Relaxed structures from a DFT study of Pt(MeCp)Me3 adsorbed on bare Al(111)

They can include metastable forms and reference structures, such as a clean host or a free molecule. Learned potentials proposed many of the starting structures, and made any amorphous part.

A slab (Al64C9H16Pt), relaxed in r2SCAN+rVV10 with the first 32 atoms held:
90
Lattice="11.281 0 0 -5.6405 9.7697 0 0 0 28" pbc="T T F"
Al 0 1.628 5
Al 2.82 1.628 5
Al 5.641 1.628 5
Al 8.461 1.628 5
Al -1.41 4.071 5
Al 1.41 4.071 5
Al 4.23 4.071 5
Al 7.051 4.071 5
Al -2.82 6.513 5
Al 0 6.513 5
Al 2.82 6.513 5
Al 5.641 6.513 5
Al -4.23 8.956 5
Al -1.41 8.956 5
Al 1.41 8.956 5
Al 4.23 8.956 5
Al 1.41 0.814 7.303
Al 4.23 0.814 7.303
Al 7.051 0.814 7.303
Al 9.871 0.814 7.303
Al 0 3.257 7.303
Al 2.82 3.257 7.303
Al 5.641 3.257 7.303
Al 8.461 3.257 7.303
Al -1.41 5.699 7.303
Al 1.41 5.699 7.303
Al 4.23 5.699 7.303
Al 7.051 5.699 7.303
Al -2.82 8.141 7.303
Al 0 8.141 7.303
Al 2.82 8.141 7.303
Al 5.641 8.141 7.303
Al 0.009 0 9.594
Al 8.448 0.005 9.605
Al 1.414 2.45 9.578
Al 4.253 2.43 9.613
Al 7.013 2.414 9.629
Al 9.852 2.44 9.571
Al -2.821 4.897 9.578
Al 0.013 4.878 9.56
Al 2.814 4.902 9.578
Al 5.635 4.905 9.574
Al 4.209 7.349 9.589
Al 1.406 7.356 9.585
Al 5.606 0.02 9.69
Al -4.218 7.369 9.667
Al -1.421 7.352 9.659
Al -2.835 9.758 9.717
Al -0.005 1.662 11.827
Al -1.391 4.042 11.847
Al 4.241 4.101 11.848
Al 7.035 4.07 11.849
Al 0.052 6.496 11.815
Al 8.447 1.61 11.89
Al 2.856 1.688 11.9
Al 1.42 4.075 11.886
Al 2.825 6.527 11.901
Al 5.617 6.523 11.875
Al 4.203 8.957 11.881
Al -2.812 6.439 11.982
Al 1.382 8.956 11.955
Al -4.272 9.02 12.208
Al -1.43 8.987 12.246
Al 5.643 1.647 12.52
Pt -3.029 7.771 13.979
H 1.055 0.532 14.088
H -0.488 6.73 14.206
H -1.662 5.417 14.46
C -4.49 9.295 14.519
C 5.867 2.029 14.57
H 6.775 2.634 14.559
C -1.48 6.485 14.607
H 4.306 3.659 14.721
H 5.793 8.913 14.737
C 4.61 2.651 14.973
H 6.722 0.054 15.258
C 5.891 0.747 15.269
H 6.123 6.752 15.266
H 7.494 5.623 15.439
C 7.194 6.67 15.457
H -3.968 9.474 15.465
H -1.447 6.663 15.685
C 3.92 1.768 15.765
C 4.72 0.593 15.974
H 2.94 1.936 16.195
H -3.866 7.093 16.439
H -2.191 8.732 16.595
H -0.474 8.495 16.921
C -1.269 9.241 16.891
H -1.425 9.611 17.908

A slab (Al64C9H16Pt), relaxed in r2SCAN+rVV10 with the first 32 atoms held:
90
Lattice="11.281 0 0 -5.6405 9.7697 0 0 0 28" pbc="T T F"
Al 0 1.628 5
Al 2.82 1.628 5
Al 5.641 1.628 5
Al 8.461 1.628 5
Al -1.41 4.071 5
Al 1.41 4.071 5
Al 4.23 4.071 5
Al 7.051 4.071 5
Al -2.82 6.513 5
Al 0 6.513 5
Al 2.82 6.513 5
Al 5.641 6.513 5
Al -4.23 8.956 5
Al -1.41 8.956 5
Al 1.41 8.956 5
Al 4.23 8.956 5
Al 1.41 0.814 7.303
Al 4.23 0.814 7.303
Al 7.051 0.814 7.303
Al 9.871 0.814 7.303
Al 0 3.257 7.303
Al 2.82 3.257 7.303
Al 5.641 3.257 7.303
Al 8.461 3.257 7.303
Al -1.41 5.699 7.303
Al 1.41 5.699 7.303
Al 4.23 5.699 7.303
Al 7.051 5.699 7.303
Al -2.82 8.141 7.303
Al 0 8.141 7.303
Al 2.82 8.141 7.303
Al 5.641 8.141 7.303
Al 2.806 0.004 9.616
Al 5.629 0.003 9.622
Al 8.449 0.001 9.621
Al 11.264 0.009 9.628
Al 4.217 2.448 9.602
Al 7.041 2.448 9.61
Al 1.39 2.452 9.623
Al 9.864 2.452 9.622
Al -0.013 4.894 9.631
Al 2.802 4.895 9.618
Al 5.629 4.893 9.602
Al 8.452 4.892 9.623
Al -1.42 7.332 9.628
Al 1.396 7.333 9.632
Al 4.211 7.339 9.623
Al 7.04 7.337 9.616
Al 2.797 1.635 11.922
Al 5.624 1.636 11.938
Al 8.446 1.637 11.921
Al 4.213 4.079 11.92
Al 7.035 4.078 11.94
Al 5.623 6.528 11.92
Al -4.251 8.966 11.946
Al -0.02 1.639 11.968
Al -1.429 4.08 11.965
Al 1.39 4.08 11.96
Al -2.838 6.523 11.951
Al -0.018 6.522 11.968
Al 2.802 6.523 11.963
Al -1.428 8.964 11.95
Al 1.392 8.965 11.964
Al 4.21 8.966 11.967
H 8.27 1.679 14.78
H 3.229 3.279 15.087
H 4.773 5.476 15.11
C 4.303 3.301 15.201
C 5.12 4.458 15.207
H 4.844 1.129 15.426
C 5.158 2.162 15.387
C 6.477 4.05 15.398
H 7.341 4.698 15.435
C 6.497 2.623 15.508
C 7.706 1.778 15.715
H 7.436 0.774 16.044
H 8.378 2.218 16.453
Pt 5.256 3.497 17.321
H 2.809 2.936 18.05
H 5.76 5.94 18.087
H 4.018 5.6 18.278
C 5.026 5.21 18.433
C 3.772 2.719 18.516
H 3.907 1.639 18.594
H 6.809 1.843 18.603
C 6.538 2.881 18.804
H 7.431 3.509 18.777
H 3.79 3.155 19.513
H 5.178 5.026 19.495
H 6.085 2.946 19.792

A slab (Al64C9H16Pt), relaxed in r2SCAN+rVV10 with the first 32 atoms held:
90
Lattice="11.281 0 0 -5.6405 9.7697 0 0 0 28" pbc="T T F"
Al 0 1.628 5
Al 2.82 1.628 5
Al 5.641 1.628 5
Al 8.461 1.628 5
Al -1.41 4.071 5
Al 1.41 4.071 5
Al 4.23 4.071 5
Al 7.051 4.071 5
Al -2.82 6.513 5
Al 0 6.513 5
Al 2.82 6.513 5
Al 5.641 6.513 5
Al -4.23 8.956 5
Al -1.41 8.956 5
Al 1.41 8.956 5
Al 4.23 8.956 5
Al 1.41 0.814 7.303
Al 4.23 0.814 7.303
Al 7.051 0.814 7.303
Al 9.871 0.814 7.303
Al 0 3.257 7.303
Al 2.82 3.257 7.303
Al 5.641 3.257 7.303
Al 8.461 3.257 7.303
Al -1.41 5.699 7.303
Al 1.41 5.699 7.303
Al 4.23 5.699 7.303
Al 7.051 5.699 7.303
Al -2.82 8.141 7.303
Al 0 8.141 7.303
Al 2.82 8.141 7.303
Al 5.641 8.141 7.303
Al 8.45 0.006 9.609
Al 4.227 2.441 9.615
Al 7.047 2.437 9.612
Al 9.853 2.44 9.585
Al 1.395 2.45 9.584
Al -2.831 4.931 9.609
Al -0.008 4.893 9.584
Al 2.81 4.901 9.603
Al 5.64 4.9 9.613
Al -1.443 7.32 9.612
Al 1.398 7.338 9.602
Al 4.222 7.342 9.61
Al -5.625 9.749 9.627
Al -2.863 9.751 9.639
Al -0.021 9.763 9.621
Al -4.202 7.355 9.662
Al 2.802 1.641 11.89
Al 8.44 1.618 11.926
Al -0.017 1.651 11.859
Al -1.423 4.069 11.855
Al 1.411 4.079 11.89
Al 4.226 4.085 11.925
Al 7.056 4.078 11.891
Al -0.044 6.504 11.877
Al 2.809 6.52 11.925
Al 5.684 6.547 11.916
Al -1.513 8.883 11.944
Al 1.379 8.945 11.927
Al 4.205 8.955 11.894
Al 5.616 1.612 11.953
Al -4.267 8.982 12.585
Al -2.789 6.382 12.833
H -0.29 5.173 14.547
C -4.475 9.417 14.537
H 6.058 4.029 14.625
H -1.311 3.724 14.705
H -5.495 9.753 14.749
H 1.847 0.45 14.831
H -0.62 7.344 14.857
H 5.529 6.654 15.048
C -1.097 4.714 15.12
Pt -2.827 5.833 15.205
H -2.017 8.377 15.211
H -4.262 8.545 15.154
C 6.459 4.643 15.419
C -1.532 7.43 15.451
C 6.174 6.027 15.646
H 7.824 2.27 15.669
H -0.752 4.595 16.152
C 7.285 4.176 16.478
H -1.25 7.432 16.508
C 7.791 2.783 16.632
C 6.822 6.401 16.855
H 8.792 2.764 17.064
H 7.134 2.208 17.291
H 6.809 7.387 17.293
C 7.489 5.263 17.378
H 8.089 5.233 18.275

A slab (Al64C9H16Pt), relaxed in r2SCAN+rVV10 with the first 32 atoms held:
90
Lattice="11.281 0 0 -5.6405 9.7697 0 0 0 28" pbc="T T F"
Al 0 1.628 5
Al 2.82 1.628 5
Al 5.641 1.628 5
Al 8.461 1.628 5
Al -1.41 4.071 5
Al 1.41 4.071 5
Al 4.23 4.071 5
Al 7.051 4.071 5
Al -2.82 6.513 5
Al 0 6.513 5
Al 2.82 6.513 5
Al 5.641 6.513 5
Al -4.23 8.956 5
Al -1.41 8.956 5
Al 1.41 8.956 5
Al 4.23 8.956 5
Al 1.41 0.814 7.303
Al 4.23 0.814 7.303
Al 7.051 0.814 7.303
Al 9.871 0.814 7.303
Al 0 3.257 7.303
Al 2.82 3.257 7.303
Al 5.641 3.257 7.303
Al 8.461 3.257 7.303
Al -1.41 5.699 7.303
Al 1.41 5.699 7.303
Al 4.23 5.699 7.303
Al 7.051 5.699 7.303
Al -2.82 8.141 7.303
Al 0 8.141 7.303
Al 2.82 8.141 7.303
Al 5.641 8.141 7.303
Al 2.805 0.007 9.631
Al 5.623 0.012 9.624
Al 8.449 0.009 9.617
Al 11.271 0.006 9.628
Al 1.399 2.445 9.621
Al 4.218 2.444 9.625
Al 9.856 2.445 9.614
Al 7.033 2.451 9.628
Al -0.012 4.891 9.6
Al 2.811 4.889 9.611
Al 5.631 4.893 9.622
Al 8.438 4.895 9.62
Al -1.429 7.338 9.618
Al 1.397 7.337 9.605
Al 4.221 7.336 9.62
Al 7.038 7.337 9.631
Al 8.44 1.639 11.948
Al -1.435 4.078 11.909
Al 1.396 4.08 11.938
Al 4.213 4.076 11.934
Al -0.018 6.522 11.925
Al 2.802 6.524 11.931
Al 1.389 8.971 11.93
Al -0.019 1.639 11.951
Al 2.802 1.638 11.965
Al 5.62 1.639 11.968
Al 7.029 4.082 11.967
Al -2.84 6.522 11.962
Al 5.622 6.524 11.955
Al -4.249 8.966 11.968
Al -1.43 8.968 11.959
Al 4.212 8.966 11.952
H 4.314 5.131 14.793
H -0.827 4.546 15.098
H -0.538 7.217 15.079
C 0.105 5.083 15.201
C 0.254 6.492 15.192
H 1.612 3.437 15.437
C 1.392 4.494 15.398
C 1.647 6.782 15.393
H 2.093 7.765 15.433
C 2.348 5.553 15.516
C 3.813 5.389 15.733
H 4.262 6.312 16.102
H 4.023 4.591 16.447
Pt 0.83 5.714 17.32
H -0.565 7.804 18.035
H -0.447 3.569 18.078
H -1.508 4.992 18.26
C -0.502 4.603 18.422
C 0.266 7.288 18.519
H 3.088 5.881 18.611
H 1.109 7.972 18.629
H 2.422 4.231 18.774
C 2.186 5.296 18.806
H -0.273 4.638 19.486
H -0.05 6.948 19.503
H 1.804 5.549 19.794

A slab (Al64C9H16Pt), relaxed in r2SCAN+rVV10 with the first 32 atoms held:
90
Lattice="11.281 0 0 -5.6405 9.7697 0 0 0 28" pbc="T T F"
Al 0 1.628 5
Al 2.82 1.628 5
Al 5.641 1.628 5
Al 8.461 1.628 5
Al -1.41 4.071 5
Al 1.41 4.071 5
Al 4.23 4.071 5
Al 7.051 4.071 5
Al -2.82 6.513 5
Al 0 6.513 5
Al 2.82 6.513 5
Al 5.641 6.513 5
Al -4.23 8.956 5
Al -1.41 8.956 5
Al 1.41 8.956 5
Al 4.23 8.956 5
Al 1.41 0.814 7.303
Al 4.23 0.814 7.303
Al 7.051 0.814 7.303
Al 9.871 0.814 7.303
Al 0 3.257 7.303
Al 2.82 3.257 7.303
Al 5.641 3.257 7.303
Al 8.461 3.257 7.303
Al -1.41 5.699 7.303
Al 1.41 5.699 7.303
Al 4.23 5.699 7.303
Al 7.051 5.699 7.303
Al -2.82 8.141 7.303
Al 0 8.141 7.303
Al 2.82 8.141 7.303
Al 5.641 8.141 7.303
Al 2.802 0.01 9.618
Al 5.63 0.008 9.602
Al 8.453 0.007 9.622
Al 11.269 0.008 9.631
Al 1.396 2.448 9.632
Al 9.862 2.447 9.628
Al 4.212 2.454 9.623
Al 7.041 2.452 9.615
Al -0.011 4.887 9.622
Al 2.809 4.885 9.621
Al 5.624 4.894 9.628
Al 8.447 4.888 9.616
Al -1.423 7.332 9.603
Al 1.4 7.332 9.61
Al 4.224 7.336 9.621
Al 7.032 7.336 9.623
Al 5.624 1.643 11.92
Al 7.032 4.081 11.947
Al -2.842 6.519 11.923
Al -0.015 6.52 11.938
Al 2.806 6.52 11.919
Al -1.425 8.963 11.921
Al 1.396 8.963 11.94
Al -0.017 1.637 11.967
Al 2.803 1.638 11.963
Al 8.444 1.638 11.95
Al -1.427 4.079 11.95
Al 1.392 4.079 11.964
Al 4.211 4.08 11.967
Al 5.621 6.523 11.967
Al -4.249 8.964 11.96
Al 4.213 8.964 11.965
H 2.698 6.649 14.77
H 4.793 0.623 15.133
H -2.37 8.18 15.082
C -1.296 8.211 15.196
C -0.492 9.376 15.22
H -0.735 6.042 15.392
C -0.431 7.078 15.368
C 0.87 8.978 15.409
C 0.904 7.551 15.499
H 1.727 9.634 15.457
C 2.12 6.716 15.699
H 1.858 5.7 15.997
H 2.777 7.142 16.458
Pt -0.351 8.384 17.322
H -2.815 7.879 18.033
H 5.836 1.033 18.134
H 4.091 0.718 18.325
C 5.092 0.309 18.468
H -1.76 6.533 18.537
C -1.86 7.618 18.492
H 1.159 6.668 18.572
C 0.908 7.707 18.796
H 1.814 8.316 18.789
H 5.245 0.1 19.526
H -1.829 8.023 19.502
H 0.452 7.758 19.784

A slab (Al64C9H16Pt), relaxed in r2SCAN+rVV10 with the first 32 atoms held:
90
Lattice="11.281 0 0 -5.6405 9.7697 0 0 0 28" pbc="T T F"
Al 0 1.628 5
Al 2.82 1.628 5
Al 5.641 1.628 5
Al 8.461 1.628 5
Al -1.41 4.071 5
Al 1.41 4.071 5
Al 4.23 4.071 5
Al 7.051 4.071 5
Al -2.82 6.513 5
Al 0 6.513 5
Al 2.82 6.513 5
Al 5.641 6.513 5
Al -4.23 8.956 5
Al -1.41 8.956 5
Al 1.41 8.956 5
Al 4.23 8.956 5
Al 1.41 0.814 7.303
Al 4.23 0.814 7.303
Al 7.051 0.814 7.303
Al 9.871 0.814 7.303
Al 0 3.257 7.303
Al 2.82 3.257 7.303
Al 5.641 3.257 7.303
Al 8.461 3.257 7.303
Al -1.41 5.699 7.303
Al 1.41 5.699 7.303
Al 4.23 5.699 7.303
Al 7.051 5.699 7.303
Al -2.82 8.141 7.303
Al 0 8.141 7.303
Al 2.82 8.141 7.303
Al 5.641 8.141 7.303
Al 2.802 0.008 9.623
Al 5.624 0.007 9.608
Al 8.454 0.003 9.607
Al 11.271 0.006 9.629
Al -1.415 2.449 9.612
Al 1.397 2.451 9.63
Al 4.211 2.452 9.62
Al 7.037 2.451 9.599
Al -0.008 4.891 9.623
Al 2.806 4.893 9.633
Al 5.622 4.897 9.617
Al 8.45 4.896 9.61
Al -1.425 7.333 9.618
Al 1.4 7.329 9.619
Al 4.217 7.333 9.631
Al 7.035 7.337 9.627
Al 5.625 1.638 11.928
Al 8.446 1.641 11.912
Al -1.426 4.081 11.938
Al 7.034 4.082 11.918
Al -2.839 6.524 11.95
Al -0.018 6.522 11.944
Al -1.431 8.966 11.934
Al 1.392 8.964 11.915
Al -0.018 1.638 11.963
Al 2.799 1.639 11.957
Al 1.391 4.081 11.968
Al 4.21 4.08 11.959
Al 2.801 6.524 11.97
Al 5.621 6.523 11.964
Al -4.25 8.966 11.968
Al 4.214 8.965 11.958
H 7.927 0.556 14.722
H 6.226 3.754 14.706
H 4.364 1.02 14.855
H 0.445 8.606 14.926
H 7.983 3.741 15
H 9.01 1.896 15.17
C 7.002 3.71 15.478
C 8.32 1.143 15.558
C 4.69 1.06 15.885
C 0.205 8.505 15.987
H 6.901 4.579 16.132
H -0.594 7.763 16.068
H 8.869 0.482 16.233
H 1.083 8.111 16.501
C 5.409 0.035 16.569
Pt 6.728 1.978 16.557
H 3.901 3.031 16.6
C 4.426 2.112 16.818
H 9.015 3.171 17.196
C 8.186 2.773 17.78
C 5.603 0.464 17.913
C 4.982 1.748 18.066
H 8.559 1.991 18.442
H 7.75 3.579 18.373
H 0.46 9.669 18.686
H 4.951 2.334 18.971

A slab (Al64C9H16Pt), relaxed in r2SCAN+rVV10 with the first 32 atoms held:
90
Lattice="11.281 0 0 -5.6405 9.7697 0 0 0 28" pbc="T T F"
Al 0 1.628 5
Al 2.82 1.628 5
Al 5.641 1.628 5
Al 8.461 1.628 5
Al -1.41 4.071 5
Al 1.41 4.071 5
Al 4.23 4.071 5
Al 7.051 4.071 5
Al -2.82 6.513 5
Al 0 6.513 5
Al 2.82 6.513 5
Al 5.641 6.513 5
Al -4.23 8.956 5
Al -1.41 8.956 5
Al 1.41 8.956 5
Al 4.23 8.956 5
Al 1.41 0.814 7.303
Al 4.23 0.814 7.303
Al 7.051 0.814 7.303
Al 9.871 0.814 7.303
Al 0 3.257 7.303
Al 2.82 3.257 7.303
Al 5.641 3.257 7.303
Al 8.461 3.257 7.303
Al -1.41 5.699 7.303
Al 1.41 5.699 7.303
Al 4.23 5.699 7.303
Al 7.051 5.699 7.303
Al -2.82 8.141 7.303
Al 0 8.141 7.303
Al 2.82 8.141 7.303
Al 5.641 8.141 7.303
Al 2.803 0.009 9.623
Al 5.625 0.01 9.604
Al 8.455 0.007 9.61
Al 11.269 0.008 9.63
Al 1.396 2.449 9.63
Al 9.862 2.448 9.621
Al 4.214 2.454 9.621
Al 7.038 2.455 9.615
Al -0.01 4.886 9.611
Al 2.81 4.889 9.629
Al 5.626 4.894 9.629
Al 8.443 4.892 9.619
Al -1.428 7.335 9.607
Al 1.404 7.33 9.602
Al 4.222 7.333 9.629
Al 7.033 7.335 9.627
Al 5.622 1.641 11.925
Al 8.442 1.639 11.936
Al -1.429 4.082 11.938
Al -2.843 6.525 11.942
Al -0.016 6.522 11.911
Al -1.427 8.967 11.937
Al 1.395 8.964 11.909
Al -0.019 1.639 11.965
Al 2.8 1.641 11.955
Al 1.392 4.081 11.962
Al 4.211 4.082 11.965
Al 7.03 4.082 11.957
Al 2.805 6.522 11.953
Al 5.621 6.524 11.969
Al -4.252 8.966 11.958
Al 4.212 8.966 11.961
H 6.439 0.099 14.73
H -0.995 6.723 14.663
H -2.757 9.529 14.878
H 4.666 1.876 14.98
H 0.76 6.65 14.968
H 1.828 8.466 15.108
C -0.224 6.718 15.439
C 1.183 9.237 15.536
C -2.428 9.454 15.904
C 4.461 1.958 16.05
H -0.368 5.844 16.078
H 7.418 0.08 16.219
H 3.703 2.737 16.175
H 5.371 2.292 16.549
Pt -0.425 8.444 16.543
C 3.974 0.666 16.607
H -3.289 7.5 16.581
C -2.729 8.392 16.816
H 1.833 7.176 17.139
C 1.019 7.583 17.738
C 4.159 0.199 17.939
C -2.152 8.707 18.068
H 0.567 6.777 18.318
H 1.418 8.341 18.414
H 4.683 0.726 18.722
H -2.201 8.102 18.96

A slab (Al64C9H16Pt), relaxed in r2SCAN+rVV10 with the first 32 atoms held:
90
Lattice="11.281 0 0 -5.6405 9.7697 0 0 0 28" pbc="T T F"
Al 0 1.628 5
Al 2.82 1.628 5
Al 5.641 1.628 5
Al 8.461 1.628 5
Al -1.41 4.071 5
Al 1.41 4.071 5
Al 4.23 4.071 5
Al 7.051 4.071 5
Al -2.82 6.513 5
Al 0 6.513 5
Al 2.82 6.513 5
Al 5.641 6.513 5
Al -4.23 8.956 5
Al -1.41 8.956 5
Al 1.41 8.956 5
Al 4.23 8.956 5
Al 1.41 0.814 7.303
Al 4.23 0.814 7.303
Al 7.051 0.814 7.303
Al 9.871 0.814 7.303
Al 0 3.257 7.303
Al 2.82 3.257 7.303
Al 5.641 3.257 7.303
Al 8.461 3.257 7.303
Al -1.41 5.699 7.303
Al 1.41 5.699 7.303
Al 4.23 5.699 7.303
Al 7.051 5.699 7.303
Al -2.82 8.141 7.303
Al 0 8.141 7.303
Al 2.82 8.141 7.303
Al 5.641 8.141 7.303
Al 2.841 0.026 9.631
Al 5.645 0.015 9.648
Al 8.453 0.024 9.642
Al 11.276 0.003 9.588
Al 1.395 2.44 9.603
Al 7.076 2.418 9.646
Al 9.836 2.416 9.609
Al -2.814 4.894 9.583
Al -0.001 4.872 9.597
Al 2.823 4.866 9.587
Al 5.617 4.882 9.601
Al -4.239 7.345 9.588
Al 1.428 7.327 9.587
Al 4.239 7.327 9.594
Al -1.391 7.368 9.604
Al 4.211 2.439 9.674
Al -0.112 1.629 11.894
Al 5.667 1.738 11.917
Al -1.45 4.058 11.875
Al 1.367 4.096 11.878
Al 7.051 4.127 11.853
Al -0.001 6.469 11.855
Al 2.829 6.467 11.888
Al 5.636 6.528 11.912
Al -2.813 6.557 11.876
Al 1.462 8.893 11.949
Al 4.224 8.949 11.885
Al -4.245 8.97 11.889
Al 2.669 1.679 11.957
Al 4.198 4.068 11.987
Al -1.409 8.986 12.123
Pt 5.833 0.163 13.881
H 8.462 0.976 13.911
H 7.46 2.417 14.073
Al 4.197 2.185 14.205
C 7.536 1.363 14.344
H -2.544 9.004 14.38
H -1.393 7.65 14.471
C -1.504 8.73 14.591
H 0.916 7.49 14.9
H 2.351 8.554 14.884
H 3.37 4.97 15.048
H 6.206 4.917 15.134
C 1.277 8.506 15.068
H 1.553 3.014 15.321
H 7.616 1.287 15.432
C 3.546 3.997 15.485
C 2.585 2.971 15.639
H -1.335 8.95 15.649
C 4.799 3.528 15.972
C 6.064 4.317 16.038
H 1.083 8.79 16.106
C 3.232 1.849 16.212
H 6.932 3.669 16.156
H 2.774 0.898 16.434
C 4.597 2.195 16.421
H 5.361 1.551 16.829
H 6.04 5.006 16.886

A slab (Al64C9H16Pt), relaxed in r2SCAN+rVV10 with the first 32 atoms held:
90
Lattice="11.281 0 0 -5.6405 9.7697 0 0 0 28" pbc="T T F"
Al 0 1.628 5
Al 2.82 1.628 5
Al 5.641 1.628 5
Al 8.461 1.628 5
Al -1.41 4.071 5
Al 1.41 4.071 5
Al 4.23 4.071 5
Al 7.051 4.071 5
Al -2.82 6.513 5
Al 0 6.513 5
Al 2.82 6.513 5
Al 5.641 6.513 5
Al -4.23 8.956 5
Al -1.41 8.956 5
Al 1.41 8.956 5
Al 4.23 8.956 5
Al 1.41 0.814 7.303
Al 4.23 0.814 7.303
Al 7.051 0.814 7.303
Al 9.871 0.814 7.303
Al 0 3.257 7.303
Al 2.82 3.257 7.303
Al 5.641 3.257 7.303
Al 8.461 3.257 7.303
Al -1.41 5.699 7.303
Al 1.41 5.699 7.303
Al 4.23 5.699 7.303
Al 7.051 5.699 7.303
Al -2.82 8.141 7.303
Al 0 8.141 7.303
Al 2.82 8.141 7.303
Al 5.641 8.141 7.303
Al 2.797 0.002 9.583
Al 5.636 0.006 9.57
Al 4.234 2.437 9.55
Al 7.069 2.441 9.594
Al 9.845 2.444 9.598
Al 1.411 2.457 9.58
Al 2.806 4.903 9.647
Al 5.635 4.913 9.571
Al 8.435 4.907 9.591
Al -1.41 7.324 9.602
Al 7.028 7.34 9.623
Al 5.619 9.748 9.614
Al 8.493 0.021 9.657
Al 0.012 4.92 9.674
Al 1.39 7.317 9.676
Al 4.197 7.351 9.658
Al 0.018 1.623 11.815
Al 5.627 1.641 11.845
Al 4.274 4.057 11.79
Al -1.437 8.984 11.841
Al 2.835 1.603 11.862
Al -1.445 4.072 11.856
Al 7.043 4.091 11.878
Al -2.861 6.516 11.886
Al -4.253 8.949 11.924
Al 1.362 9 11.861
Al 1.417 3.995 11.994
Al 5.602 6.529 11.954
Al 8.452 1.666 12.139
Al 2.785 6.519 12.09
Al -0.04 6.541 12.215
Al 4.194 8.978 12.237
Pt 1.335 5.372 13.986
H 3.996 4.62 14.098
H -0.597 7.659 14.071
C 9.081 1.213 14.448
C 3.964 9.618 14.404
H 9.706 2.098 14.491
C -0.333 6.686 14.512
H 2.967 3.259 14.603
C 3.066 4.347 14.615
H 5.012 9.406 14.6
H -1.259 6.154 14.729
H 5.88 2.22 14.845
C 7.756 1.158 14.917
H 7.311 3.26 14.918
C 2.904 8.784 14.873
H 2.962 7.708 14.982
C 1.779 9.563 15.109
C 6.887 2.316 15.263
H 0.808 9.207 15.423
H -0.553 4.248 15.54
H 0.146 6.952 15.46
H 0.92 3.243 15.6
C 0.535 4.261 15.609
H 3.186 4.659 15.658
H 6.773 2.377 16.35
H 0.827 4.748 16.543

A slab (Al64C9H16Pt), relaxed in r2SCAN+rVV10 with the first 32 atoms held:
90
Lattice="11.281 0 0 -5.6405 9.7697 0 0 0 28" pbc="T T F"
Al 0 1.628 5
Al 2.82 1.628 5
Al 5.641 1.628 5
Al 8.461 1.628 5
Al -1.41 4.071 5
Al 1.41 4.071 5
Al 4.23 4.071 5
Al 7.051 4.071 5
Al -2.82 6.513 5
Al 0 6.513 5
Al 2.82 6.513 5
Al 5.641 6.513 5
Al -4.23 8.956 5
Al -1.41 8.956 5
Al 1.41 8.956 5
Al 4.23 8.956 5
Al 1.41 0.814 7.303
Al 4.23 0.814 7.303
Al 7.051 0.814 7.303
Al 9.871 0.814 7.303
Al 0 3.257 7.303
Al 2.82 3.257 7.303
Al 5.641 3.257 7.303
Al 8.461 3.257 7.303
Al -1.41 5.699 7.303
Al 1.41 5.699 7.303
Al 4.23 5.699 7.303
Al 7.051 5.699 7.303
Al -2.82 8.141 7.303
Al 0 8.141 7.303
Al 2.82 8.141 7.303
Al 5.641 8.141 7.303
Al 2.805 0.003 9.614
Al 5.63 0.003 9.621
Al 8.449 0.001 9.622
Al 11.264 0.009 9.628
Al 4.218 2.449 9.6
Al 7.041 2.448 9.61
Al 1.389 2.453 9.621
Al 9.862 2.452 9.622
Al -0.013 4.894 9.631
Al 2.802 4.896 9.617
Al 5.629 4.894 9.604
Al 8.452 4.893 9.623
Al -1.42 7.332 9.628
Al 1.396 7.334 9.632
Al 4.212 7.339 9.624
Al 7.039 7.337 9.616
Al 2.797 1.634 11.914
Al 5.625 1.637 11.936
Al 8.444 1.635 11.923
Al 4.213 4.08 11.92
Al 7.033 4.081 11.939
Al 5.622 6.529 11.927
Al -4.251 8.966 11.947
Al -1.428 8.965 11.948
Al -0.02 1.64 11.967
Al -1.429 4.081 11.963
Al 1.391 4.08 11.96
Al -2.838 6.523 11.951
Al -0.018 6.523 11.967
Al 2.802 6.525 11.962
Al 1.392 8.966 11.965
Al 4.211 8.967 11.968
H 8.436 2.192 14.784
H 3.173 2.879 15.065
C 4.228 3.071 15.189
C 4.844 4.345 15.228
H 4.337 5.296 15.151
H 5.114 1.011 15.363
C 5.256 2.081 15.352
C 6.25 4.158 15.423
C 6.502 2.752 15.497
H 6.996 4.937 15.482
C 7.832 2.111 15.694
H 7.729 1.052 15.933
H 8.392 2.595 16.497
Pt 5.126 3.358 17.321
H 2.776 2.439 18.005
H 5.28 5.82 18.171
H 3.601 5.235 18.331
H 4.041 1.288 18.513
C 3.758 2.34 18.472
C 4.652 4.984 18.485
H 6.889 1.898 18.565
C 6.473 2.881 18.796
H 7.269 3.628 18.798
H 3.71 2.738 19.485
H 4.823 4.787 19.542
H 6.011 2.849 19.782
